Formula, Space group, System, lab value, Method, Remark, Result
CrGe2F6, "P-1, triclinic", -, -, HSE06+SOC, -, calculated bandgap 3.34 eV
CuNiCo2, "P3m1, trigonal", "(11-20) surface plane, t_film = 6.2 Å", -, GGA-PBEsol, -, magnetic moment per atom 1.01 μB/atom
Cu2NbZrSi4, "P4mm, tetragonal", "neutral Si_Cu, 32-atom supercell, elemental reference states", -, HSE06, doubtful: it includes the strain energy of another functional's geometry, energy of formation 1.11 eV
VNbCSn, "P-3m1, trigonal", "Zr_V, 1/8 substitution", -, r²SCAN, -, D(E) averaged from about 0.4 eV below to about 0.4 eV above E_F 0.558 states/eV per atom
LaNiBi, F-43m, -, -, GGA-PBEsol, -, lowest zone-center optical phonon frequency (negative if imaginary) 119.4 cm⁻¹
MoWTa2P4, "P-6m2, hexagonal", -, -, SevenNet-0 (machine-learned potential), -, G_VRH 60.87 GPa; Hill-averaged Young's modulus 166.1 GPa; C11 233.2 GPa; C12 146.2 GPa; C13 209.8 GPa; C33 391.4 GPa
Th2Ge, "I4/mcm, tetragonal", "(101) surface plane, t_film = 11.6 Å", -, r²SCAN, -, average nearest-neighbor distance ⟨d_NN⟩ 3.092 Å; height difference between the highest and lowest nuclei in the film 9.846 Å; min. internuclear distance 3.012 Å
Co2Sn3, P63/mmc, -, -, MACE-MPA-0 (machine-learned potential), -, B_0 105 GPa
Zr4AuIn3, P4/mmm, "Hf substituting for Zr (next to 8 In and 4 Zr), 1 in 16", -, HSE06, -, substitutional energy 0.37 eV
AlCo2Zr2, "P4/mbm, tetragonal", "(100) surface plane, t_film = 3.4 Å", -, SOGGA, -, D(E) averaged from about 0.2 eV below to about 0.2 eV above E_F 0.643 states/eV per atom
AgMo5, "C2/m, monoclinic", "(100) surface plane, t_film = 7.7 Å", -, HISS, -, electron work function 3.87 eV
bialkali antimonide CsK2Sb, -, "(110) surface plane, t_film = 9.1 Å", "CsK2Sb (cubic, Fm-3m): band gap 1.0 eV (p-type photocathode)", HSEsol, -, calculated direct band gap 0.594 eV
BaCdP2O7, P-1, -, -, r²SCAN+D3(BJ), -, calculated largest gap near E_F 4.476 eV; calculated occupied-unoccupied gap 4.476 eV
Be2BaN2, "I4/mcm, tetragonal", "(101) surface plane, t_film = 9.3 Å", -, r²SCAN+rVV10, -, ionisation energy 3.29 eV
InGaSe3, C2/m, "sheet, 1 layer", -, HSE06+D3(BJ), -, ionisation energy 6.84 eV
CrIr2Rh, I-4m2, "(100) surface, 5.6 Å film", -, r²SCAN, -, electron work function 4.92 eV
IrGe4, P3121, "Mg substituting for Ir, 1 in 6", -, r²SCAN, -, unit-cell parameter a 6.263 Å; c lattice constant 7.967 Å; average distance from the impurity site to the 8 nearest atoms 2.760 Å; relative change in mean atomic volume 2.702 %
Pd2Ge, "I4/mmm, tetragonal", -, -, r²SCAN+rVV10, -, atomic volume 16.2 Å³ per atom
copper(I) tetracyanoborate, "P-43m, cubic", "Al_N, 1/16 substitution", -, HSE06, -, substitutional energy 4.48 eV
WMoGe4, P4/mmm, -, -, GGA-PBEsol, -, E_f -0.14 eV per atom
Ag2H2F5, "Immm, orthorhombic", "(010) surface plane, t_film = 9.6 Å", -, r²SCAN+SOC, -, electron work function 7.28 eV
iridium oxide, "P4_2/mnm, tetragonal", "P_Ir, 1/8 substitution", -, BEEF-vdW, -, substitutional energy -1.56 eV
TiCoAl, I4mm, "neutral Co vacancy, 27-atom cell", -, HSE06, -, D(E) averaged from about 0.4 eV below to about 0.4 eV above E_F 0.564 states/eV per atom
CaCs2I4, "I4/mmm, tetragonal", "Se_I (2-fold site), 1/20 substitution", -, r²SCAN, -, unit-cell parameter a 6.148 Å; c lattice constant 19.16 Å; mean nearest-neighbor distance d_NN of the dopant site 2.872 Å; relative change in mean atomic volume -0.128 %